GGA-PBE run on 3R-MoS2 in R3m, -0.5% biaxial strain in the (0001) plane finished: mean electron effective mass = 0.59 m_e; vs experiment: MoS2 (P63/mmc): electron mass 0.85 m_e (approximate, electron-doped surface layer, density of order 1e13 cm-2, ARPES)
mBJ run on AlNbO4 in P-4m2, at 8 GPa (remark: doubtful) finished: mean electron effective mass = 0.94 m_e
r²SCAN run on ScGaO3 in Cm, -2.4% biaxial strain in the (010) plane, other dimensions held finished: mean electron effective mass = 0.47 m_e
GGA-PBE run on Y2HfGeO7 in Cm finished: mean electron effective mass = 0.57 m_e
GGA-PBE run on BeCd3S2Se2 in P3m1, -0.5% biaxial strain in the (11-20) plane finished: mean electron effective mass = 0.14 m_e
rSCAN run on PbHgS2 in R-3m finished: mean electron effective mass = 0.19 m_e
MS2 run on Sc2AlN3 in Immm, +1% biaxial strain in the (001) plane, other dimensions held (remark: doubtful) finished: mean electron effective mass = 0.34 m_e
GGA-PBE run on Zn3SSeTe in P3m1 finished: mean electron effective mass = 0.09 m_e
GGA-PBEsol run on GeSi3O8 in C2, +1% biaxial strain in the (001) plane finished: mean electron effective mass = 0.61 m_e
GGA-PBEsol run on NaInW2O8 in P2 (remark: doubtful) finished: mean electron effective mass = 3.32 m_e
GGA-PBEsol run on YScAlN3 in Imm2 (remark: doubtful) finished: mean electron effective mass = 0.28 m_e
GGA-PBE run on orthorhombic CaHfO3, +1.5% biaxial strain in the (100) plane finished: mean electron effective mass = 0.81 m_e
revTPSS run on TiO2 in P4_2/mnm, on the lattice of SnO2 (remark: doubtful) finished: mean electron effective mass = 1.07 m_e; vs experiment: unstrained TiO2 (anatase, I41/amd): electron mass 1 m_e (smallest effective mass, slightly oxygen-deficient)
GLLB-SC run on InGa5N6 in Cm finished: mean electron effective mass = 0.15 m_e
WC run on KLiTe in P4/nmm, +1.5% biaxial strain in the (001) plane finished: mean electron effective mass = 0.24 m_e
MS2 run on SnS, 2D slab finished: mean electron effective mass = 0.21 m_e
r²SCAN run on K2ReCl3Br3 in R3m (remark: doubtful) finished: mean electron effective mass = 1.68 m_e
GGA-PBE run on HfPtS4 in P2/m finished: mean electron effective mass = 0.44 m_e
r²SCAN run on Al2AsSb in R3m finished: mean electron effective mass = 0.13 m_e
r²SCAN run on LuScSi2O7 in C2, +3.6% biaxial strain in the (100) plane, other dimensions held finished: mean electron effective mass = 2.61 m_e
GGA-PBE run on CaPbSn2O6 in P4mm finished: mean electron effective mass = 0.25 m_e
r²SCAN run on Ge2Sc2Te5 in P-3m1 (remark: doubtful) finished: mean electron effective mass = 0.58 m_e
r²SCAN+rVV10 run on GaAlSb2 in Cm, -0.8% uniaxial strain along [001] finished: mean electron effective mass = 0.12 m_e
PW91 run on ScFeCl6, 2D slab, +2% biaxial strain in its plane (remark: doubtful) finished: mean electron effective mass = 4.20 m_e